Computed values

* Pt(001) on TiO2(110) (rutile structure): r²SCAN+rVV10 vertical distance across the interface 1.75 angstrom
* ErAs(100) [Fm-3m]/ScVO<sub>4</sub>(110) [I4<sub>1</sub>/amd]: r²SCAN+rVV10 (remark: this method failed a lab check: work of separation) work of interfacial separation 0.866 J/m^2
* CdSe(11-20) [P6<sub>3</sub>mc]/GeAsSe(001) [Pnna]: r²SCAN+rVV10 work of interfacial separation 0.221 J/m^2, shortest nearest-neighbor distance across the interface 3.52 angstrom, interfacial dipole 0.0457 eV
* Ti<sub>8</sub>ON<sub>3</sub> [C2/m]: r2SCAN meta-GGA (remark: the crystal is unstable) energy released on reaction with solid Cu 0.42 eV per Cu atom
* CaCu6Ge2 [P4/mmm]: r2SCAN meta-GGA V/N 14.7 Å³/atom
* Na<sub>2</sub>Se(110) [Fm-3m] with a Na<sub>2</sub>S(110) [Fm-3m] overlayer, lattice match 3: r²SCAN+rVV10 with HSE06 band edges band offset VBM(film) − VBM(substrate) -0.527 eV, band offset CBM(film) − CBM(substrate) 0.112 eV
* I4/mmm VNi3(101) on P63/mmc MoS2(0001): r²SCAN+rVV10 shortest nearest-neighbor distance across the interface 2.04 angstrom, interfacial dipole -0.141 eV
* Os(0001)/single-layer MoTe<sub>2</sub> contact: r²SCAN+rVV10 with HSE06 band edges (remark: this method failed a lab check: a barrier's change between two contacts, against spectra) electron barrier height 0.733 eV, hole barrier height 0.643 eV